compound; symmetry; case; method; off-diagonal share of the phonon thermal conductivity at 300 K in an HSE06 BTE calculation with the mass of one atomic species changed [%]; four-phonon scattering fraction for heat-carrying phonons at 300 K (BTE, HSE06, one element's mass changed) [%]; phonon mean free path at 50% cumulative lattice thermal conductivity at 300 K (BTE, HSE06, one element's mass changed) [nm]; a-axis phonon thermal conductivity κph at T = 300 K from HSE06 Boltzmann transport with one element's mass artificially changed [W/(m·K)]; lattice thermal conductivity along the b axis at 300 K from the Boltzmann transport equation in HSE06 with the atomic mass of one element changed [W/(m·K)]; lattice thermal conductivity along the c axis at 300 K (BTE, HSE06) with the atomic mass of one element altered [W/(m·K)]
pyrochlore Y2Ge2O7; -; temperature: 300, grain: 20, mass of: O, mass: 16.5; Boltzmann equation in the hybrid HSE06, with O's mass set to 16.5; 10.21; 11.0; 36.8; 6.01; 6.01; 6.01
Cd2ZnS3; Imm2; temperature: 300, mass of: S, mass: 79.0; Boltzmann equation in the hybrid HSE06, with S's mass set to 79; 1.20; 13.9; 144.6; 8.64; 7.90; 8.32
Na2ZnGeO4; Pc; temperature: 300, mass of: Na, mass: 2.0; Boltzmann equation in the hybrid HSE06, with Na's mass set to 2; 1.87; 7.6; 117.4; 12.65; 10.41; 13.04
Ba3(BO3)As; P6_3/mmc; temperature: 300, mass of: Ba, mass: 40.0; Boltzmann equation in the hybrid HSE06, with Ba's mass set to 40; 12.54; 13.8; 12.3; 2.08; 2.08; 1.65
Mg2ZnO3; P-3m1; temperature: 300, mass of: Zn, mass: 24.3; Boltzmann equation in the hybrid HSE06, with Zn's mass set to 24.3; 3.00; 11.0; 21.2; 24.69; 24.69; 20.86
Na2MgGeO4; Pc; temperature: 300, mass of: Na, mass: 69.0; Boltzmann equation in the hybrid HSE06, with Na's mass set to 69; 7.00; 7.0; 76.6; 4.97; 4.59; 5.36
chalcopyrite AgAlSe2; -; temperature: 300, mass of: Ag, mass: 6.9; Boltzmann equation in the hybrid HSE06, with Ag's mass set to 6.9; 3.31; 20.8; 51.3; 4.23; 4.23; 4.01
TmCuTe2; P3m1; temperature: 300, mass of: Cu, mass: 107.9; Boltzmann equation in the hybrid HSE06, with Cu's mass set to 107.9; 3.69; 12.6; 63.2; 2.49; 2.49; 1.93